Calculated properties

Al<sub>2</sub>YLaO<sub>6</sub> (P4/mmm) was studied in GW (G0W0@PBE), where its computed band gap equals 4.54 eV.

Within AM05, AlYN<sub>2</sub> (R-3m) (remark: without LO-TO splitting) is found to have a top zone-centre optical mode of 617 cm-1.

Zn<sub>3</sub>S<sub>2</sub>Te (I-4m2) was studied in Stillinger-Weber (force field), where its K<sub>0</sub> equals 90 GPa.

ordered HgAg<sub>2</sub>Cl<sub>2.5</sub>Br<sub>0.5</sub> (P3m1) (on the lattice of Au2Ag4Cl5Br) was studied in GGA-PBE, where its mean NN distance equals 2.644 angstrom and its first-shell ⟨d⟩ at the Hg site equals 2.929 angstrom.

Within GGA-PBEsol, Ni<sub>6</sub>CoMn (R-3m) is found to have an E<sub>f</sub> of 0.08 eV/atom.

WMo (Cmmm) (+2.4% biaxial strain in the (100) plane, other dimensions held) was studied in GGA-PBEsol (remark: without LO-TO splitting), where its top zone-centre optical mode equals 218 cm-1.

Within HSE, ordered InP<sub>0.25</sub>As<sub>0.75</sub> (P-43m) (+0.8% uniaxial strain along [111]) is found to have a computed minimum direct energy gap of 0.386 eV.

Within RPBE+D3, GaBP<sub>2</sub> (P-4m2) (remark: doubtful) is found to have a one-third of the trace of the high-frequency dielectric tensor of 10.64.

wurtzite GaP (P6<sub>3</sub>mc) was studied in PBE+D3 (remark: doubtful: it includes the strain energy of another functional's geometry), where its E<sub>f</sub> equals -0.44 eV/atom. As measured, GaP (sphalerite, F-43m) has a formation enthalpy of -24.4 kcal/mol, or -0.529 eV/atom (298 K, dissociation pressure).

PtCoGeSi (P4mm) was studied in PET-OMat-S (machine-learned potential), where its minimum optical phonon frequency ω<sub>min</sub> at the Γ point (imaginary modes negative) equals 119.6 cm-1.

Within PBE+U, Ta<sub>2</sub>CoPb<sub>3</sub>O<sub>9</sub> (Cmm2) is found to have an average volume per atom of 13.8 A^3/atom.

ZnCo3C (Pm-3m) (spins ferromagnetic) was studied in rSCAN, where its mean density of states in a window of roughly ±0.4 eV centred on E<sub>F</sub> equals 0.796 states/eV per atom, its spin polarization around the Fermi energy equals -57.47 % and its largest local magnetic moment (spin contribution) equals 1.364 Bohr magnetons.

NbTiC<sub>2</sub> (P4/mmm) was studied in GGA-PBE, where its mean density of states in a window of roughly ±0.2 eV centred on E<sub>F</sub> equals 0.316 states/eV per atom and its mean Fermi velocity ⟨v<sub>F</sub>⟩ equals 6.321 10⁵ m/s.

ordered GaP<sub>0.25</sub>As<sub>0.25</sub>Sb<sub>0.5</sub> (I-4) was studied in MACE-MPA-0 (machine-learned potential), where its average volume per atom equals 25.6 A^3/atom.

Ti3V2N5 (R-3m) (at 20 GPa) was studied in WC (remark: doubtful), where its mean density of states in a window of roughly ±0.2 eV centred on E<sub>F</sub> equals 0.468 states/eV per atom.

Mo<sub>2</sub>W<sub>3</sub>Ta (Cm) (-3% uniaxial strain along [010], other dimensions held) was studied in r²SCAN, where its mean density of states in a window of roughly ±0.2 eV centred on E<sub>F</sub> equals 0.376 states/eV per atom, its strain energy E<sub>s</sub> equals 22.81 meV atom⁻¹ and its tension-positive uniaxial stress equals -15.07 GPa.

Within vdW-DF2, InGa3Se3S (P3m1) (+4.5% uniaxial strain along [1-100]) is found to have an average volume per atom of 29.6 A^3/atom.

A15 IrV<sub>3</sub> (Pm-3n) was studied in DFT-LDA, where its mean density of states in a window of roughly ±0.2 eV centred on E<sub>F</sub> equals 0.723 states/eV per atom.

ReTaS<sub>4</sub> (P-6m2) was studied in optB88-vdW (remark: without LO-TO splitting), where its top zone-centre optical mode equals 392 cm-1.

Within rev-vdW-DF2, a sheet of GeSb2S4 (+1% biaxial strain in its plane) (remark: doubtful) is found to have an E<sub>vac</sub> − E<sub>F</sub> of 6.23 eV.

Within r²SCAN, ordered ZnSn<sub>0.5</sub>Si<sub>0.25</sub>Ge<sub>0.25</sub>N<sub>2</sub> (P1) (-2% biaxial strain in the (001) plane) is found to have an electron effective mass of 0.18 mₑ.

ordered ZnGe<sub>0.5</sub>Sn<sub>0.5</sub>O<sub>3</sub> (R3) was studied in PBE0, where its computed band gap equals 4.38 eV.

Within GGA-PBEsol, SnFe<sub>4</sub>Zr<sub>2</sub>C (P4/mmm) is found to have a minimum optical phonon frequency ω<sub>min</sub> at the Γ point (imaginary modes negative) of -318.7 cm-1.

ordered AuGa<sub>0.5</sub>Al<sub>0.5</sub>O<sub>2</sub> (P-3m1) was studied in SevenNet-l3i5 (machine-learned potential), where its E<sub>f</sub> equals -1.53 eV/atom.